Relaxed structures from a DFT study of these cases:
- bulk polar (Pca21) ZrO2; stress-free
- bulk hcp Ru; stress-free
- a shorted capacitor of polar (Pca21) ZrO2 (111) between Ru(0001) electrodes; 10 cation planes thick, hcp Ru strained to fit the film, abrupt single-domain model

They can include metastable forms, forms that only their symmetry keeps from distorting, and reference structures, such as a clean host or a free molecule. Many lattices were held, and may come from another functional. Learned potentials proposed many of the starting structures, and made any amorphous part.

A periodic stack of film and electrode (80 O, 42 Ru and 40 Zr atoms), relaxed in r2SCAN+rVV10 with its third lattice vector free:
162
Lattice="-3.5037 6.2559 0 -7.3049 0 0 2.0086 -2.5849 42.7378" pbc="T T T"
Zr -8.937 3.226 0.115
O -3.501 1.994 0.456
O -6.891 2.92 0.93
O -9.014 5.421 0.914
O -0.598 0.414 1.692
O -4.552 3.79 1.888
O -3.292 -0.001 2.055
O -1.803 3.216 2.234
Zr -3.517 2.057 2.742
O -5.455 1.171 2.785
Zr -7.262 2.109 2.872
Zr -8.656 5.298 2.974
Zr -5.132 5.361 3.063
O -6.931 4.123 3.48
O -1.697 1.226 3.807
O -3.165 5.11 3.869
O -4.068 2.564 4.628
O -8.053 5.874 4.94
O -6.816 2.135 5.066
O -5.31 5.352 5.204
O -8.965 3.31 5.702
Zr -6.992 4.166 5.74
Zr -3.463 4.242 5.839
Zr -1.357 1.172 5.909
Zr -5.13 1.248 6.015
O -6.936 -0.002 6.437
O -3.163 1 6.832
O -5.178 3.357 6.772
O -7.562 4.675 7.618
O -8.065 1.75 7.89
O -3.011 4.266 8.025
O -5.313 1.227 8.152
Zr -6.997 0.046 8.695
O -5.165 5.437 8.667
Zr -3.465 0.12 8.798
Zr -4.861 3.305 8.881
Zr -8.634 3.376 8.982
O -3.143 2.13 9.405
O -8.688 5.494 9.735
O -6.667 3.115 9.798
O -0.264 0.55 10.578
O -4.267 3.88 10.856
O -3.015 0.141 10.986
O -8.821 3.358 11.117
O -5.169 1.313 11.634
Zr -3.201 2.175 11.661
Zr -6.975 2.248 11.763
Zr -8.371 5.436 11.843
Zr -4.839 5.508 11.946
O -6.651 4.26 12.366
O -1.39 1.367 12.699
O -2.872 5.247 12.762
O -3.773 2.68 13.543
O -4.272 -0.245 13.819
O -6.524 2.269 13.951
O -1.521 -0.768 14.082
O -8.678 3.441 14.597
Zr -6.71 4.305 14.623
Zr -3.179 4.377 14.728
Zr -1.071 1.31 14.808
Zr -4.844 1.382 14.91
O -6.655 0.133 15.332
O -2.876 1.12 15.726
O -4.898 3.494 15.665
O -7.281 4.807 16.506
O -7.779 1.881 16.785
O -2.726 4.394 16.914
O -5.028 1.359 17.047
O -1.375 -0.688 17.557
Zr -6.713 0.173 17.585
Zr -3.181 0.247 17.688
Zr -4.577 3.434 17.775
Zr -8.351 3.506 17.878
O -2.854 2.259 18.298
O -4.902 -0.637 18.625
O -6.383 3.252 18.692
O -7.287 0.677 19.472
O -3.97 4.017 19.746
O -2.724 0.259 19.87
O -8.533 3.482 20.018
O -4.88 1.446 20.482
Zr -2.917 2.294 20.553
Zr -4.578 -0.688 20.728
Zr -6.689 2.365 20.656
Zr -1.045 -0.619 20.838
O -6.355 4.38 21.261
O -1.111 1.486 21.601
O -6.378 -0.867 21.664
O -3.513 2.818 22.43
O -3.936 -0.065 22.656
O -6.227 2.35 22.83
O -1.215 -0.635 22.992
O -8.382 3.557 23.454
Zr -6.419 4.419 23.476
Zr -2.897 4.477 23.604
Zr -0.754 1.418 23.707
Zr -4.535 1.486 23.835
O -6.304 0.236 24.26
O -4.657 3.612 24.56
O -2.565 1.359 24.654
O -3.602 -1.154 25.235
O -7.35 2.061 25.637
O -2.484 4.45 25.765
O -4.7 1.533 26.04
O -1.028 -0.455 26.296
Zr -6.423 0.285 26.485
Zr -2.904 0.298 26.579
Zr -4.23 3.566 26.642
Zr -8.073 3.62 26.679
O -2.438 2.376 27.266
O -6.128 3.939 27.334
O -4.697 -0.591 27.393
Ru -1.786 2.668 29.31
Ru -0.226 -1.661 29.41
Ru -4.895 -0.755 29.408
Ru -6.973 0.952 29.387
Ru -4.307 1.863 29.432
Ru -6.267 3.653 29.363
Ru -2.205 0.081 29.461
Ru -5.872 2.145 31.428
Ru -3.232 3.056 31.43
Ru -7.92 3.925 31.377
Ru -1.767 -1.438 31.456
Ru -6.465 -0.509 31.455
Ru -3.807 0.363 31.453
Ru -1.183 1.267 31.456
Ru -0.209 -1.716 33.535
Ru -4.888 -0.836 33.521
Ru -2.255 0.073 33.539
Ru -6.935 0.977 33.54
Ru -4.307 1.868 33.531
Ru -1.669 2.768 33.521
Ru -6.368 3.643 33.52
Ru -3.827 0.355 35.643
Ru -1.762 -1.426 35.651
Ru -6.464 -0.531 35.661
Ru -1.186 1.267 35.672
Ru -5.872 2.138 35.662
Ru -3.218 3.048 35.676
Ru -7.916 3.927 35.663
Ru -4.9 -0.818 37.735
Ru -2.261 0.075 37.733
Ru -6.328 3.655 37.732
Ru -0.223 -1.73 37.791
Ru -6.957 0.949 37.789
Ru -4.28 1.848 37.759
Ru -1.677 2.757 37.82
Ru -3.789 0.362 39.725
Ru -5.837 2.123 39.729
Ru -4.299 -2.225 39.766
Ru -1.768 -1.446 39.758
Ru -6.44 -0.595 39.793
Ru -1.238 1.249 39.846
Ru -3.308 3.007 39.88
O -5.811 1.899 41.695
O 0.981 -0.97 41.828
O -3.589 -1.535 41.854
O -1.258 1.609 41.947
O -3.445 2.765 42.245
Zr -3.155 0.597 42.598
Zr -1.48 3.621 42.577
Zr -5.314 3.642 42.66
